First-principles data

formula	space group	system	theory	remark	directional harmonic mean hole mass ⟨1/m_h*⟩⁻¹ [m₀]
InAlP2	P-4m2	-	revTPSS	-	0.262
rhombohedral InGa₂AlO₆	R3	-4.5% equibiaxial strain in (0001), other strain components zero	DFT-PBEsol	doubtful	2.173
Al6PAs3Sb2	P3m1	at 6 GPa	DFT-PBE	-	0.284
monoclinic TaVO₅	Pm	at 3 GPa	DFT-PBEsol	-	1.881
ZrTiSeS₃O₂	-	isolated sheet	DFT (LDA)	-	0.277
germanium monosulfide	-	isolated sheet, at the lattice parameters of GeSe	WC	-	1.117
rhombohedral Li₂TaNbO₆	R-3	ε_biax = +2% in the (0001) plane	DFT-PBE	doubtful	1.854
monoclinic Ca₄GeN₄	P2₁/c	ε_biax = -1.5% in the (010) plane	DFT-r2SCAN	doubtful	1.266
orthorhombic Ga₃Al₃Sb₄As₂	Pmm2	-	DFT-r2SCAN	-	0.143
monoclinic Sn₃Si₃N₈	C2	-	DFT-PBEsol	-	1.433
ilmenite potassium metaantimonate	-	[0001], [11-20] shear strain component = +6.75%	DFT (LDA)	doubtful	3.390
orthorhombic Al₂GaPAs₂	Imm2	-	DFT-PBEsol	-	0.220